Calculated properties

| Compound | Space group | Case | experiment | Theory | Remark | Result |
|---|---|---|---|---|---|---|
| WMoIrCu | Pmmm | - | - | HSE06 | - | computed bandgap energy 0.0 eV |
| ScZn2Sb | I4/mmm | - | - | HSE06 | - | D(E) averaged from about 0.2 eV below to about 0.2 eV above E$_{F}$ 0.483 states/eV per atom; average Fermi velocity 7.197 10⁵ m/s |
| Ni2In-type MnCoGe | - | +1.6% equibiaxial strain in (10$\bar{1}$0) | unstrained MnCoGe (Ni2In type, P63/mmc): saturation moment per atom = 0.92 μB | LDA | - | magnetic moment per atom 1.1 μB per atom |
| Sr$_{3}$Sc$_{2}$Ag$_{2}$O$_{5}$Se$_{2}$ | I4/mmm | - | - | PBEsol | - | minimum optical phonon frequency ω$_{min}$ at the Γ point (imaginary modes negative) -42.86 cm⁻¹ |
| Hf2MoC3 | P-3m1 | - | - | PET-OMat-S (machine-learned potential) | - | formation energy per atom -0.7 eV atom⁻¹ |
| Sc2In3Ga3N8 | P3m1 | - | - | HSE06 | - | computed bandgap energy 1.6 eV |
| TiRuAuPt | Pmmm | - | - | TPSS | - | D(E) averaged from about 0.2 eV below to about 0.2 eV above E$_{F}$ 0.684 states/eV per atom; average Fermi velocity 3.254 10⁵ m/s |
| Ag$_{3}$PdNi | P2/m | external pressure of 16 GPa | - | HSE12 | - | magnetic moment per atom 0.2 μB per atom |
| Ca$_{2}$Sc$_{6}$O | Fm$\bar{3}$m | - | - | MS0 | - | volume per atom 25 A^3/atom |
| Nb4WC2N3 | P-6m2 | - | - | HSE06 | - | formation energy per atom -0.9 eV atom⁻¹ |
| Hf2GeS4Se2 | Cm | on the lattice of Hf2ZrS4Se2 | - | HSE06+D3(BJ) | - | minimum optical phonon frequency ω$_{min}$ at the Γ point (imaginary modes negative) 55.87 cm⁻¹ |
| Ga4PAsSb2 | R3m | at 6 GPa | - | SevenNet-l3i5 (machine-learned potential) | without LO-TO splitting | top zone-centre optical mode 375 cm⁻¹ |